Calculated properties

compound	space group	system	theory	remark	result
bare TiN (100) substrate	-	adsorbed product of the step SiH2(NEt2)2 → SiH2(NEt2)* + NEt2*, coverage 0.86 × 10¹⁴ cm⁻²	r2SCAN on r2SCAN+rVV10 geometries	the program warned about the relaxation's electronic state; the product may have lower forms	WF after adsorption 2.35 eV
fluorinated monoclinic ZrO2(-111), with 18.0 F per nm²	-	reaction Zr(OCH3)2* + 2 F* → Zr vacancy + ZrF2(OCH3)2(g) at a top Zr atom (originally bonded to 6 F; already out on the surface, 6.4 Å from its lattice site), in a rebuilt form of the surface, 1.33 nm² cell	rev-vdW-DF2//r2SCAN+rVV10	not checked against measurements; includes a rearrangement of the surface; the surface has many rebuilt forms, and lower ones may exist; the surface is metastable, as it has a lower form	E_des of the etch product 2.34 eV
cubic NiAl	No. 221	N adatom on the (110) surface, N adsorbed at the step of unreconstructed (5 4 -1) (step line along [1-11], 10.5 Å terraces), one per 9.9 Å of step, bonded to 1 Ni and 1 Al of the step edge and 1 Al of the terrace	PBEsol	not checked against measurements; on a coarse k-mesh; may be a saddle	energy relative to the most stable step site 0.20 eV
cubic NbC	No. 225	cleavage fracture on (111) planes, cleaved between atomic layers 1.29 Å apart, one surface C-terminated and the other Nb-terminated	r2SCAN+rVV10 on r2SCAN geometries	not checked against measurements; r2SCAN probably overstates the clean faces' magnetism	unrelaxed work of separation (both surfaces combined) 10.48 J/m2; maximum traction under rigid separation (estimated at the r2SCAN peak-traction opening) 67.0 GPa
P-4m2 InAlP2 doped with 6.8×10^20 cm^-3 Se on P sites (3.12% substitution)	-	periodically doped ordered alloy, neutral impurities, r2SCAN cell parameters from before doping, excluding SOC	LAK on r2SCAN geometries	not checked against measurements	doping-induced shift of the lowest level of the split conduction band edge -0.130 eV; spectral weight of the lowest CBM-derived level 45 %; conduction band edge shift ΔEc on doping (second-lowest split level) 0.023 eV; spectral weight of the first excited sublevel of the split conduction band minimum (CBM) 50 %
pristine iridium (111) substrate	-	surface Ir atom (bonded to 9 Ir, and to N of the adsorbate; 0.1 Å above the adsorbate-free surface's top heavy atom) beside reacted SiH2(NMe2)2 (split into C4H12N2Si (on Ir) and 2 × H (on Ir)), coverage 0.98 × 10¹⁴ cm⁻²	r2SCAN ΔSCF on r2SCAN+rVV10 geometries	its lab check passed, but had no case like this; other products may be lower	Ir 4f7/2 binding energy (referenced to the Fermi level, calibrated to one measured line) 60.69 eV; Ir 4f7/2 CLS relative to the substrate component -0.12 eV; initial-state contribution to the Ir 4f7/2 core-level shift relative to the substrate peak -0.21 eV; final-state term of ΔEB(Ir 4f7/2) relative to the substrate peak 0.09 eV
a single Bi adatom at a close-packed step of Ag(100)	-	-	transition-state theory on RPBE with r2SCAN+rVV10's prefactor	the same calculation in r2SCAN+rVV10 missed its lab check on barriers; the prefactor is assumed, and may be tenfold off	per-path rate constant for interlayer exchange down the step at 25 °C 82000 s⁻¹; per-path rate constant for interlayer exchange down the step at 100 °C 2.4e+06 s⁻¹; per-path rate constant for interlayer exchange down the step at 250 °C 1.1e+08 s⁻¹; per-path rate constant for interlayer exchange down the step at 400 °C 9.4e+08 s⁻¹
AlH3I* → AlH2I* + H*, Al/Cu-terminated η2-CuAl(001), axes b < c < a	-	-	harmonic transition-state theory on optB88-vdW//rev-vdW-DF2	the same calculation in rev-vdW-DF2 missed its lab check on barriers	log10 of the forward rate constant in s⁻¹ at 200 °C 5.9; log10 of the forward rate constant in s⁻¹ at 300 °C 7.2; log10 of the forward rate constant in s⁻¹ at 400 °C 8.1; log10 of the reverse rate constant in s⁻¹ at 300 °C, per site at unit coverages 8.4
amorphous Ga-Zn oxide (Ga:Zn = 1:5)	-	Zn atom (bonded to 4 O; 2.20 Å from the defect) at an O vacancy (charge +2; the missing O was bonded to 2 Ga and 1 Zn; nearest metals Ga at 1.9 Å, Zn at 2.2 Å, Zn at 3.3 Å, Zn at 3.5 Å and Zn at 3.5 Å)	r2SCAN	not checked against measurements; a learned potential made the glass; includes a lasting rearrangement of the glass; without the cell's charged background, about 0.2 eV higher per unit of positive charge; with the core hole its sign may differ	initial-state ΔBE(Zn 1s) vs. the Zn mean in the defect-free film 0.39 eV; change in the atom's initial-state Zn 1s binding energy on introducing the defect 0.03 eV
rutile GeO2	-	osmium dopant on a germanium site (OsGe), charge +2, atom: Ge with 6 O at 1.83 to 1.98 Å, 3.5 Å from the defect	HSE06 ΔSCF on r2SCAN geometries	such values missed their lab check	Ge 2p binding energy shift with respect to the pristine bulk 0.69 eV
one W adatom on strained Rh(111) (εxx = εyy = +1.5%)	-	-	r2SCAN+rVV10	this method missed its lab check on metal adatoms; the slab's magnetism may be an artefact	Ead, free-atom reference (negative for exothermic adsorption) -6.541 eV
gas-phase dissociative ionization e⁻ + ZnEt(SMe) → ZnEt + SMe⁺ (rearranged) + 2 e⁻	-	-	r2SCAN-D4//ωB97X-D3(BJ)	not checked against measurements	thermochemical threshold Eth(0 K) 11.21 eV
indium zinc oxide (amorphous, 5 In per 1 Zn)	-	18 non-hydroxyl O atoms (those within 4 Å of the defect) at an O vacancy holding two H (charge +2; as one H on metal and a hydroxyl; the missing O was bonded to 3 In; nearest metals In at 2.0 Å, In at 2.1 Å, In at 2.3 Å, Zn at 3.4 Å and In at 3.6 Å)	r2SCAN	not checked against measurements; a learned potential made the glass; without the cell's charged background, about 0.2 eV higher per unit of positive charge	initial-state ⟨EB(defect) − EB(no defect)⟩ for the O 1s level of the same atoms 0.24 eV
In-Ga-Zn oxide (amorphous, 2:1:2 metal atomic ratio)	-	O atom (bonded to 2 In and 1 Zn; 2.85 Å from the defect) at an O vacancy holding one H (charge -1; as H on metal; the missing O was bonded to 3 In and 1 Zn; nearest metals In at 1.8 Å, In at 2.2 Å, Zn at 2.2 Å, In at 2.3 Å and Zn at 3.7 Å)	r2SCAN	not checked against measurements; a learned potential made the glass; it may ionize in a larger cell; metals trap two of the electrons, and in HSE06 such forms are almost never as stable as charge +1; without the cell's charged background, about 0.2 eV higher per unit of positive charge; with the core hole its sign may differ	initial-state ΔBE(O 1s) vs. the O mean in the defect-free film -0.23 eV; change in the atom's initial-state O 1s binding energy on introducing the defect -0.06 eV
pristine (111) facet of Al	-	ordered monolayer of the alkyne C6H10 (R-C≡CH → RCC* + ½ H2, R = butyl)	rev-vdW-DF2	this kind of calculation missed its lab check	optimal packing density among 3.63, 4.15 and 4.84 (lowest energy per molecule) 3.63 molecules/nm²
Zn on Si's site near the interface of amorphous SiO2 on amorphous InGaZnO4 (model 2)	-	0.9 Å into the amorphous SiO2 from interface 2, at a site bonded to 4 O	TASK	one site in one model; shallow levels aren't counted; includes a wider rearrangement of the stack	q(EF = E_VBM), a-InGaZnO4 -1 e; stable charge state at the CBM of amorphous InGaZnO4 -2 e